Calculated properties

| formula | symmetry | method | calculated smallest valence-to-conduction band separation at the same k-point [eV] |
|---|---|---|---|
| trigonal ordered Sc₀.₅Ga₀.₅N | P3m1 | PBE | 2.19 |